DFT results

Compound, System, Theory, Remark, "Coverage-induced shift of the transition-state energy from its clean-surface value, both relative to the gas phase [eV]"
"HCHO* → HCO* + H* on Ru(0001) with 3.1 nm⁻² of preadsorbed N,N'-dimethylacetamidinate", "1.59 nm² cell, Me-amd: N,N'-dimethylacetamidinate", optB88-vdW//rev-vdW-DF2, the same calculation in rev-vdW-DF2 missed its lab check on clean surfaces' barriers; the clean surface's cell may differ in width, 0.11